Formula  Space group  Case  Theory  Remark  A_iso(¹¹⁵In) [MHz]  Axial hyperfine parameter b for indium-115 (with A∥ = a + 2b) [MHz]
InP  -  P_In defect, charge +1, spin 1/2, about C3v symmetry, nucleus: In with 4 P at 2.55 to 2.57 Å, 2.57 Å from the atom with the most spin, mean of 3 alike  r2SCAN on HSE06 geometries  its structure isn't quite that of the measured centre; rough, as it's sensitive to the k-mesh; the isotropic part lacks core polarization; in a test radical the isotropic part was over 25% off the all-electron value  -8.65  4.34
bixbyite In2O3  -  (Ge_In + Zn_In) complex, charge +1, spin 1/2, on the In site with 6 O at a mean 2.18 Å and the In site with 6 O at a mean 2.19 Å, about C1 symmetry, nucleus: In with 6 O at 2.16 to 2.26 Å, 2.26 Å from the atom with the most spin  HSE06  a lower, rearranged state exists; the isotropic part lacks core polarization  -80.3  -1.31
rutile SnO2  P42/mnm  (In_Sn + N_O) complex, charge +3, spin 1/2, about C1 symmetry, nucleus: In with 4 O at 1.97 to 2.23 Å and 1 N at 2.29 Å, part of the defect, 2.29 Å from the atom with the most spin  PBEsol on HSE06 geometries  the isotropic part lacks core polarization  132  20.0
monoclinic InGaZnO4  P2/m  (Li_Zn + W_In) complex, Ga and Zn ordered in rows, charge 0, spin 1, on the In site with 6 O at a mean 2.19 Å, about C1 symmetry, nucleus: In with 6 O at 2.14 to 2.24 Å, 3.35 Å from the atom with the most spin  HSE06  sensitive to the k-mesh; the isotropic part lacks core polarization  233  2.47
m-ZrO2  -  In_Zr defect, charge +1, spin 1, about C1 symmetry, nucleus: In with 6 O at 2.08 to 2.34 Å, part of the defect, 2.21 Å from the atom with the most spin  r2SCAN on HSE06 geometries  a lower, rearranged state exists; the isotropic part lacks core polarization  -103  1.44